Simulation summary

Within DFT (r2SCAN), TlSi₂₄As₈ (P3̄m1, No. 164) is found to have a V/N of 23.7 A^3/atom.
CuIr7O17 (P-1) was studied in DFT (r2SCAN), where its V/N equals 10.5 A^3/atom.
La2SnOS4 (Pbam) was studied in r²SCAN+rVV10, where its V/N equals 20.5 A^3/atom.
BaTh2W6Si6C3 (Cmmm) was studied in DFT (r2SCAN), where its V/N equals 16.4 A^3/atom.
MoO(AsO₄) (Pnma, No. 62) was studied in r²SCAN+U, where its V/N equals 14.0 A^3/atom.
NiPtZn2 (P4/mmm) was studied in DFT (r2SCAN), where its V/N equals 12.9 A^3/atom.
PtCuBe₄ (F4̄3m, No. 216) was studied in DFT (r2SCAN), where its V/N equals 9.4 A^3/atom.
Hf₃SiC₂ (P6₃/mmc, No. 194) was studied in DFT (r2SCAN), where its V/N equals 14.5 A^3/atom.
Within r²SCAN+U, Ba₄Mn₄MoO₃(PO₄)(P₂O₇)₃ (P1, No. 1) is found to have a V/N of 13.2 A^3/atom.
Within r²SCAN+rVV10, Ga₂Te₂Se (Cc, No. 9) is found to have a V/N of 29.4 A^3/atom.
Within r²SCAN+rVV10, Ca₂GaSbO₆ (P2₁/c, No. 14) is found to have a V/N of 11.3 A^3/atom.
Within r²SCAN+rVV10, K₉HC₁₃O(OH)₈ (P1, No. 1) is found to have a V/N of 12.4 A^3/atom.
CuAlTe2 (I-42d) was studied in DFT (r2SCAN), where its V/N equals 27.4 A^3/atom.
Within HSE06+D3, BiPt2P7F24 (R3m) is found to have a V/N of 17.0 A^3/atom.
Nb₄VS₄ (C2/m, No. 12) was studied in DFT (PBEsol), where its V/N equals 16.2 A^3/atom.
Within DFT (r2SCAN), Hf₂GeSi₃ (Amm2, No. 38) is found to have a V/N of 16.6 A^3/atom.